DFT results

Within r2SCAN+U, LiVMoO6 (space group Cm) is found to have a first-step Li extraction capacity of 72 mAh/g and a Li capacity of the first reduction step of 54 mAh/g.